Computed values

Q: What does HISS give for a threefold-coordinated Ga with a dangling bond, bonded to two Sb and one O, near the interface of Al$_{2}$O$_{3}$ on the Ga-terminated GaSb(001) surface (depth 0.0 Å in GaSb from interface 1, upper cation-terminated GaSb(001)/Al$_{2}$O$_{3}$ interface) (remark: one site in one model; a metastable level in HSE06; the same calculation in HSE06 failed its lab check on Si and SiC)?
A: The transition level above valence band of GaSb (+1/0) is 0.65 eV and the transition level above valence band of GaSb (0/-1) is 0.46 eV.